| formula | space group | case | functional | remark | result |
|---|---|---|---|---|---|
| hexagonal La2O3 | P-3m1 | F on O's site next to Si on La's site, in its lowest form at each charge | HSE06 hybrid DFT | its two charges lie on unlike sites or axes; not checked against measurements | defect level E(+2/0) − E$_v$, hydrostatic strain with ΔV/V₀ = -1.5% 4.617 eV; defect level E(+2/0) − E$_v$, hydrostatic strain with ΔV/V₀ = +1.5% 4.578 eV; (+2/0) charge transition level above the VBM at -2% biaxial strain in the (001) plane 4.788 eV; (+2/0) charge transition level above the VBM at +2% biaxial strain in the (001) plane 4.321 eV; Fermi level above E$_V$ at which the stable charge state changes between +2 and 0, for the lowest-energy defect orientation at -1% strain under uniaxial stress along [100] 4.587 eV; Fermi level above E$_V$ at which the stable charge state changes between +2 and 0, for the lowest-energy defect orientation at +1% strain under uniaxial stress along [100] 4.574 eV |
| Mo(110) at a terrace loading of 0.9 O/nm² | - | etch step *Mo + *O → MoO(g) (the Mo is an adatom, and takes O from the terrace), simulation cell with a 1.12 nm² cross-section parallel to the surface | r2SCAN+rVV10 | not checked against measurements; a higher saddle may lie on the way | barrier height 0.96 eV; barrier for the reverse step, starting from the adsorbed products 0.51 eV |
| non-crystalline InGaZnO$_4$ formed by cooling at 270 kelvin per picosecond | - | Ga atom (bonded to 5 O; 3.39 Å from the defect) at interstitial H (charge -1; as H on metal; nearest metals Ga at 1.6 Å, Zn at 2.3 Å, Zn at 2.5 Å, In at 3.1 Å and Ga at 3.1 Å) | HSE06 on r2SCAN geometries | such values missed their lab check; a learned potential made the glass; usually not the lowest form at this charge | gallium-71 quadrupolar coupling C_Q -17.6 MHz |
| MoBr$_3$ on the Mo/Si-terminated (110) surface of tetragonal MoSi$_2$ | - | - | rev-vdW-DF2 | - | minimum bond length from adsorbed-species molybdenum to surface silicon 2.19 Å; shortest adsorbate-surface Mo-Mo bond length 3.05 Å; minimum bond length from adsorbed-species bromine to surface molybdenum 2.74 Å; longest Mo–Br bond in the adsorbed species 2.59 Å |
| gaseous GaMe(OiPr) | - | name: isopropoxo(methyl)gallium | ωB97M-V//ωB97X-D3(BJ) | - | energy of the relaxed cation relative to the cation at the neutral geometry -1.09 eV; E(anion//anion) − E(anion//neutral) -0.50 eV |
| rutile SnO$_2$ | - | ($\mathrm{V_{Sn}}$–$\mathrm{F_{O}}$) defect complex, charge -2, spin 1/2, about C1 symmetry, nucleus: Sn with 6 O at 2.02 to 2.08 Å, 2.07 Å from the atom with the most spin | HSE06 hybrid DFT | - | spin-up minus spin-down electron count in the atom's Voronoi cell -0.007 electrons; s contribution to the site's PAW-sphere spin magnetisation -0.006 electrons; integrated p spin density inside the atomic PAW sphere -0.008 electrons; f-electron spin density integrated over the atomic PAW sphere 0.003 electrons |
| elementary step cyclo[C(CH$_3$)CH$_2$CH$_2$CH$_2$CH]* → cyclo[C(CH$_3$)CH$_2$CH$_2$CHCH]* + H* on the Ru(0001) surface | - | - | rev-vdW-DF2 | not checked against measurements | Δ$_r$E for separately adsorbed species -0.43 eV |
| adsorbed Al(Me-amd)(C$_2$H$_5$) on CoAl(110) with Al/Co termination | - | Me-amd: N,N'-dimethylacetamidinate | RPBE//rev-vdW-DF2 | the same calculation in rev-vdW-DF2 missed its lab check | formation energy relative to Al(s), CH$_4$(g), NH$_3$(g) and H$_2$(g) 5.51 eV |